When AuO2Sr in C2/m is calculated with PET-OMAD-S (machine-learned potential) (remark: without LO-TO splitting), the highest-frequency Γ mode without LO–TO splitting is 579 cm^-1.
When CaGe in Cmcm (+1.5% biaxial strain in the (001) plane) is calculated with PBEsol (remark: doubtful), the average Fermi velocity is 3.778 10⁵ m/s.
We ran r2SCAN on periclase (MgO) (-1% uniaxial strain along [001]) and found that its strain energy per atom is 0.676 meV atom⁻¹ and its uniaxial stress (+ tensile, − compressive) is -2.968 GPa.
We ran LDA on S2Se4Sn2Ti in C2/m (remark: doubtful: it includes the strain energy of another functional's geometry) and found that its formation energy from the elements is -0.59 eV/atom.